Simulation summary

According to TM, CuAg3Sn2S4Se2 (space group P1) (remark: doubtful: it includes the strain energy of another functional's geometry) has an enthalpy of mixing ΔH_mix from the Cmc21 end members Ag₂SnS₂Se and Cu₂SnS₂Se of -0.078 meV/atom.